Within DD-PBE0 on HSE06 geometries, the fluorine-fluorine pair (F_i–F_i) in bixbyite In2O3 (Ia-3, No. 206) (charge -1, spin 1/2, about C1 symmetry, nucleus: In with 6 O at 2.11 to 2.24 Å, 4.64 Å from the atom with the most spin) (remark: the sign means little, as η is near 1) is found to have a quadrupole coupling eQVzz/h of ¹¹⁵In of -103 MHz.